Computed values

HSE06 run on TlCuRhBr6 in C2 finished: max. abs. magnetic moment per Cu atom (within atomic spheres) = 0.59 μ_B
r2SCAN run on La2Ni3Si5 in Ibam finished: unscreened free-electron (Drude) plasma energy = 3.26 eV, smallest principal value of unscreened ħω_p = 2.43 eV, first (lowest) plasmon energy = 15.75 eV, solar-weighted absorptance of an optically thick sample = 46 %, fraction of daylight transmitted by a 10-nm-thick film = 25 %, width of the hyperbolic frequency range = 0.00 eV
r2SCAN run on monoclinic Sr3AuSn3 in C2/m, #12 finished: stiffness coefficient c46 = 2.0 GPa
r2SCAN run on orthorhombic LaRhO3 in Cmcm, #63 finished: average La Bader charge = 2.11 e, average Rh Bader charge = 1.28 e, average O Bader charge = -1.13 e